{"formula": "GaAl5Sb6", "sg": "#6", "case": "Al(Sb)^0 (site 6 of 6), 24-atom cell, from the pure elements", "xc": "revPBE+D3(BJ)", "remark": "doubtful: it includes the strain energy of another functional's geometry", "formation enthalpy [eV]": 2.49}
{"formula": "Mg", "sg": "#225", "case": "Mg(i)^0, 27-atom cell, from the pure elements", "xc": "EAM (force field)", "formation enthalpy [eV]": 2.76}
{"formula": "Mg3CTe", "sg": "#221", "case": "Va(Te)^0, 40-atom cell, from the pure elements", "xc": "PBE", "remark": "doubtful: it includes the strain energy of another functional's geometry", "formation enthalpy [eV]": 2.87}
{"formula": "Ba2SrTi3O9", "sg": "Pm", "case": "neutral O vacancy (site 1 of 9), 30-atom cell, from the pure elements", "xc": "r2SCAN+D3(BJ)-ATM", "remark": "doubtful: it includes the strain energy of another functional's geometry", "formation enthalpy [eV]": 5.97}
{"formula": "δ′-NbN", "case": "Va(Nb)^0, 36-atom cell, N-rich", "xc": "MACE-MPA-0 (machine-learned potential)", "formation enthalpy [eV]": -0.85}
{"formula": "Ag2AlGaSe4", "sg": "#82", "case": "Va(Se)^0, 40-atom cell, from the pure elements", "xc": "r2SCAN", "formation enthalpy [eV]": 3.05}
{"formula": "mullite-type Bi2Al4O9", "case": "Va(Al)^0 (6-fold site), 30-atom cell, from the pure elements", "xc": "MACE-MPA-0 (machine-learned potential)", "formation enthalpy [eV]": 11.29}
{"formula": "Ge2Si", "sg": "Pm", "case": "neutral Si vacancy (site 4 of 4), 24-atom cell, Si-rich", "xc": "PBE", "formation enthalpy [eV]": 2.19}
{"formula": "LaYAl2O6", "sg": "#155", "case": "Va(Al)^0, 40-atom cell, from the pure elements", "xc": "SevenNet-0 (machine-learned potential)", "formation enthalpy [eV]": 11.09}
{"formula": "L12 NiPt3", "case": "O(i)^0, 32-atom cell, Pt-rich", "xc": "PBEsol", "remark": "doubtful", "formation enthalpy [eV]": 2.47}
{"formula": "Ti3GeO8", "sg": "#8", "case": "Va(O)^0 (site 6 of 8), 36-atom cell, from the pure elements", "xc": "PBE", "remark": "doubtful: it includes the strain energy of another functional's geometry", "formation enthalpy [eV]": 4.69}
{"formula": "InAlNSb", "sg": "P3m1", "case": "neutral In vacancy, 36-atom cell, from the pure elements", "xc": "PBE", "remark": "doubtful: it includes the strain energy of another functional's geometry", "formation enthalpy [eV]": 0.88}
{"formula": "W2MoSi6", "sg": "#21", "case": "Si(Mo)^0, 36-atom cell, from the pure elements", "xc": "PBEsol", "formation enthalpy [eV]": 4.68}
{"formula": "GeSi5N8", "sg": "#6", "case": "Va(N)^0 (site 2 of 8), 28-atom cell, from the pure elements", "xc": "SevenNet-0 (machine-learned potential)", "formation enthalpy [eV]": 4.03}
{"formula": "CoNi3Si8", "sg": "Pmmm", "case": "neutral Ni vacancy (site 2 of 2), 24-atom cell, from the pure elements", "xc": "TPSS", "remark": "doubtful: it includes the strain energy of another functional's geometry", "formation enthalpy [eV]": 2.43}
{"formula": "MgZnO2", "sg": "Cm", "case": "neutral Mg vacancy (site 1 of 2), 36-atom cell, from the pure elements", "xc": "BLYP+D3", "remark": "doubtful: it includes the strain energy of another functional's geometry", "formation enthalpy [eV]": 9.06}